{"formula": "amorphous InGaZnO_x (In/Ga/Zn molar ratio 3/2/1)", "case": "O atom (bonded to 2 In, 1 Ga and 1 Zn; 2.76 Å from the defect) at an O vacancy holding one H (charge -1; as H on metal; the missing O was bonded to 2 In and 1 Zn; nearest metals In at 2.0 Å, Zn at 2.3 Å, In at 2.5 Å, Ga at 2.8 Å and Ga at 3.4 Å)", "xc": "r²SCAN", "remark": "not checked against measurements; a learned potential made the glass; it may ionize in a larger cell; metals trap two of the electrons, and in HSE06 such forms are almost never as stable as charge +1; without the cell's charged background, about 0.2 eV higher per unit of positive charge; with the core hole its sign may differ", "initial-state oxygen 1s core-electron binding energy minus its mean value in the film without defects [eV]": 0.90, "O 1s BE shift (initial state only, same atom, defective minus pristine) [eV]": -0.07}
{"formula": "initially bare AlN(10-10), after adsorbing 19.4 F per nm²", "case": "reaction F(g) → F(surface), 0.93 nm² cell", "xc": "HSE06//r2SCAN+rVV10", "remark": "not checked against measurements; a rebuilt layer, which a real surface needn't reach", "cumulative average reaction energy up to this coverage, starting from zero [eV]": -4.52}
{"formula": "[Sn(HO2)(OH)5]²⁻ in aqueous solution", "case": "octahedral, singlet, ligand bound by 1 O, protonated at O; ligand, in any protonation state: peroxide", "xc": "ωB97M-V/SMD//B3LYP-D4 with no outer waters", "HOMO energy [eV]": -8.775, "E_LUMO (possibly a diffuse state) [eV]": 0.635, "implicit-solvent free energy of solvation [kJ/mol]": -898.4, "electric dipole moment μ (centre-of-mass origin) [D]": 6.50}
{"formula": "polar orthorhombic (Pca21) ZrO2 with Ce on 6.25% of the cation sites", "case": "clamped to the polar phase's (111) plane at -1% biaxial strain, in its own lowest orientation, one quasi-random Zr30Ce2O64 cell", "xc": "PBEsol", "remark": "not checked against measurements", "pseudocubic lattice parameter, shortest axis [Å]": 5.063, "intermediate edge length of the pseudocubic cell [Å]": 5.088, "long-axis lattice parameter of the pseudocubic cell [Å]": 5.246}
{"formula": "the reaction CH3CH2CH2CH3* → CH3CH2CH2CH2* + H* on Ir(111)", "xc": "RPBE//rev-vdW-DF2", "ETS − E(gas-phase reactant) [eV]": 1.21}
{"formula": "aqueous cleavage of the Si-O bond of Si(OSiH3)(OH)2-OSiH3 (a cluster model of SiO2) by water (helped by NH4⁺)", "case": "microsolvated by 3 extra waters, 1 mol/L etchant, associative route", "xc": "ωB97M-V/C-PCM//B3LYP-D4", "remark": "this method missed its lab check", "ΔG‡ at 25 °C (maximum rise in G from the reactants or any prior minimum) [kJ/mol]": 104.8, "log10 of the Eyring rate constant per bond (s⁻¹) at 25 °C and 1 M etchant": -5.6}
{"formula": "wurtzite AlN with Sc on 27.1% of the cation sites", "case": "(0001) film at +1% biaxial strain, one quasi-random Al35Sc13N48 cell", "xc": "LDA", "remark": "not checked against measurements", "√(C33^D/ρ) [km s⁻¹]": 8.78}
{"formula": "B-Ta2O5", "case": "Mo at an interstitial site", "xc": "r²SCAN", "Bader charge on Mo for defect charge state q = +6 [e]": 2.88, "Bader charge on Mo for defect charge state q = +5 [e]": 2.61, "Bader charge on Mo for defect charge state q = +4 [e]": 2.31, "Bader charge on Mo for defect charge state q = +3 [e]": 1.99, "Bader charge on Mo for defect charge state q = +2 [e]": 1.76, "Bader charge on Mo for defect charge state q = +1 [e]": 1.53}
{"formula": "bare Cu(111)", "case": "bis(cyclopentadienyl)ruthenium adsorbed on a full inhibitor layer of acetylacetone (enol) (bound by Hacac → C5H7O2* + ½ H2; 2.7 per nm²), less one molecule per cell,, 1.48 nm² cell", "xc": "r2SCAN+rVV10", "remark": "not checked against measurements", "molecular E_ads, negative for exothermic adsorption [eV]": -1.02}
{"formula": "Si-terminated NiSi2(111) with one Si atom in the surface plane replaced by Ge", "xc": "r2SCAN+rVV10 on rescaled rev-vdW-DF2 geometries", "remark": "the same calculation in rev-vdW-DF2 missed its lab check on pure metals", "substitutional energy of Ge at the Si site (μ_Ge and μ_Si from the pure solids) [eV]": -0.08, "segregation energy ΔE_seg referenced to a like site 4.6 Å beneath the surface (negative values favour this site) [eV]": -0.61}
{"formula": "neutral He atom interacting with a neutral Xe atom in vacuum", "case": "lowest electronic state found, relative to the separated-atom limit", "xc": "scalar-relativistic Hartree-Fock", "remark": "the same calculation in r2SCAN missed its lab check on noble gases' repulsion below 80 eV", "interatomic potential at 0.8 Å [eV]": 71.48, "interatomic potential at 0.9 Å [eV]": 48.20, "interatomic potential at 1 Å [eV]": 33.94, "interatomic potential at 1.1 Å [eV]": 24.82, "interatomic potential at 1.2 Å [eV]": 18.59, "interatomic potential at 1.3 Å [eV]": 14.09}
{"formula": "neutral Au atom interacting with a neutral Hg atom in vacuum", "case": "lowest-energy state found, classical scattering from the repulsive branch, as a function of c.m. collision energy", "xc": "scalar-relativistic MP2", "remark": "not checked against measurements; less sure, as one determinant describes the pair poorly", "transport cross section at 300 eV [Å²]": 4.07}